{"formula": "RuCp2 adsorbed on bare C54-TiSi2(001)", "case": "adsorbed as the whole molecule, 0.64 per square nanometre", "xc": "r2SCAN+rVV10", "remark": "partly dissociated, with a bond stretched by over 18%; the thin slab distorts; the surface is metastable, as it has a lower form", "net Bader charge on the adsorbate [e]": -0.97, "work function change on adsorption [eV]": -0.28}
{"formula": "metal-insulator-metal stack (amorphous SiO2, Ru(0001) electrodes, O excess of 1.1 atoms/nm²)", "case": "model's 11 Ru atoms bonded to nine Ru and one O in the electrode in a stack", "xc": "PBEsol on r2SCAN geometries", "remark": "atoms' shifts narrowly missed their lab check; one small model of the interface", "mean initial-state Ru 3d binding-energy shift (relative to the mean line inside the electrode) [eV]": -0.11, "lowest initial-state Ru 3d binding-energy shift (relative to the mean line inside the electrode) [eV]": -0.24, "highest initial-state Ru 3d binding-energy shift (relative to the mean line inside the electrode) [eV]": 0.09}
{"formula": "HfO2:Ti (Pca2₁, Ti on 6.25% of cation sites)", "case": "ε = -2% (biaxial), (001) film, Hf30Ti2O64 SQS supercell, uniform P reversal, spacer and polar layers trading places", "xc": "LDA", "remark": "the same calculation in r2SCAN+rVV10 missed its lab check; real films switch at far lower fields", "intrinsic coercive field from the path's steepest slope (forward) [MV/cm]": 19.8, "intrinsic coercive field from the path's steepest slope (backward) [MV/cm]": 20.0}
{"formula": "monolayer MoS2", "case": "one impact of a neutral 25 eV Ar atom, normal impact on a slab at 0 K, aimed 0.1 Å off center in the widest gap between top atoms, with top S atoms 1.73 and 1.87 Å off the incident axis, signed depth from the topmost host atom, negative outward", "xc": "r2SCAN molecular dynamics", "remark": "one trajectory, not a mean", "kinetic energy of the projectile (at 1.2 fs) [eV]": 25.02, "kinetic energy of the projectile (at 7.1 fs) [eV]": 24.86, "kinetic energy of the projectile (at 13.1 fs) [eV]": 23.81, "kinetic energy of the projectile (at 19.3 fs) [eV]": 20.02, "kinetic energy of the projectile (at 26.5 fs) [eV]": 12.31, "kinetic energy of the projectile (at 39.1 fs) [eV]": 4.07}
{"formula": "gaseous B(vinyl)3", "case": "name: trivinylborane", "xc": "ωB97M-V without VV10//ωB97X-D3(BJ)", "remark": "not checked against measurements", "mean static electronic polarizability [Å³]": 14.0}
{"formula": "wurtzite gallium nitride", "case": "N on the Ga site (N_Ga), charge -1, spin 1/2, about Cs symmetry, nucleus: Ga with 4 N at 1.93 to 2.14 Å, 3.08 Å from the atom with the most spin, mean of 2 alike", "xc": "HSE06", "remark": "the isotropic part lacks core polarization", "isotropic ⁶⁹Ga hyperfine coupling a [MHz]": 13.0, "axial ⁶⁹Ga hyperfine coupling b (A∥ = a + 2b) [MHz]": 1.58}
{"formula": "monoclinic (P21/c) HfO2 with Mn on 6.25% of the cation sites and compensating vacancies on 3.12% of the O sites", "case": "stress-free, one quasi-random Hf30Mn2O62 cell", "xc": "HSE06 on r2SCAN+rVV10 geometries", "remark": "not checked against measurements", "highest filled level relative to the polar Pca21 phase's (aligned at the anions) [eV]": 0.22, "lowest empty level relative to the polar Pca21 phase's (aligned at the anions) [eV]": 0.00}
{"formula": "t-phase HfO2 (space group P42/nmc)", "case": "ε_xx = ε_yy = +2% referred to the polar phase's (101) plane, this phase's own lowest-energy orientation", "xc": "r²SCAN", "remark": "not checked against measurements; the tetragonal cell is distorted, and is tetragonal only on average", "mean optical permittivity": 4.68}